Calculated properties

Li14 O14 Pb3 Rb2 (Immm), N incorporated on the O sublattice, site 8l at 0 0.19 0.37 by DFT-HSE06 -> (3+/2+) charge transition level above the VBM 0.97 eV, (3+/2+) charge transition level below the CBM 2.46 eV, (2+/0) charge transition level above the VBM 1.21 eV, (2+/0) charge transition level below the CBM 2.22 eV, acceptor ionization energy (0/-) 1.96 eV, (0/-) charge transition level below the CBM 1.47 eV
GdVxCr1−xO3 (x = 0.25) (Pnma), chemically disordered alloy by r2SCAN+U -> average volume per atom 11.3 A^3/atom
(001)-oriented In6 La1 Ni3 surface (Pmmn), top layer half a plane of La, then In by DFT-r2SCAN -> E_vac − E_F 3.36 eV
N2 O3 Zr3 (Cm), antisite N on the O sublattice, site 2a at 0.55 0 0.01 by r2SCAN with HSE06 band edges (remark: further charges may be stable) -> number of unpaired electrons (q = 0) 1, number of unpaired electrons (q = -1) 0.00
Ag2 Al1 In1 Te4 (I-4), vacant Al site by r2SCAN+rVV10 with HSE06 band edges -> number of unpaired electrons (q = 0) 1, number of unpaired electrons (q = -1) 0.00, number of unpaired electrons (q = -2) 1, number of unpaired electrons (q = -3) 0.00
AgGaTeS (I212121), (110) surface, ending in S over AgGa, from the bulk band edges by DFT-HSE06 -> E_vac − E_CBM 4.39 eV
Mg1 Se3 Zn2 (Cc), vacant Se site, site 4a at 0.39 0.08 0.13, in the growth that favours it most by r2SCAN with HSE06 band edges (remark: further charges may be stable) -> midgap formation energy 1.94 eV
(100)-oriented B2 W3 surface (P4/mbm), top layer W, then B by DFT-r2SCAN -> outward displacement of the outermost W atoms relative to the slab centre -0.21 angstrom